DFT results

InVTe<sub>2</sub>O<sub>8</sub> (P2<sub>1</sub>/c, no. 14); r²SCAN+rVV10; shortest V–O distance: 1.62 Å; shortest Te–O distance: 1.86 Å; shortest In–O distance: 2.07 Å
Ag2SiTe3 (P21/c), (001) surface, ending in Ag over Te, from the bulk band edges; HSE; ionization energy: 5.1 eV